Calculated properties

We ran r²SCAN+rVV10 on a neutral Sb vacancy (site 2 of 4) in Bi2Sb4Se3Te6 (space group P3m1) (45-atom cell) and found that its calculated widest gap near the Fermi level is 0.556 eV and its calculated gap between filled and empty levels is 0.000 eV.

When the (010) surface of CaTi2N3 (space group Immm) (10.3 Å film) is calculated with PBEsol, the density of states within about 0.2 eV of the Fermi level is 0.348 states/eV per atom.

When a (001) film of TiSe2 (about 8 Å thick) is calculated with sX-LDA, the calculated band gap is 0.21 eV.

We ran SOGGA on rhombohedral Nb₃V₃IrAu (space group #146) and found that its volume is 15.2 Å³ per atom.

We ran rVV10 on a freestanding sheet of monoclinic ZrTeS₄ (space group #12) (N = 5 layers) and found that its cleavage energy is 0.38 J/m².

We ran MACE-MPA-0 (machine-learned potential) on orthorhombic Sr₂CaCr₃Ni₃P₆ (space group #22) and found that its volume is 17.2 Å³ per atom.

When monoclinic Hg₃ZrSe₂Br₆ (001) (space group #14) (film thickness 20.3 Å) is calculated with r²SCAN, the surface energy is 0.26 J/m².

We ran SevenNet-0+D3(BJ) (machine-learned potential) on a neutral phosphorus monovacancy (V(P)) (next to 1 Al and 3 Ga) in trigonal GaAl₂P₃ (space group #156) (24-atom host supercell, chemical potentials taken from the elemental phases) and found that its defect formation energy is 2.96 eV.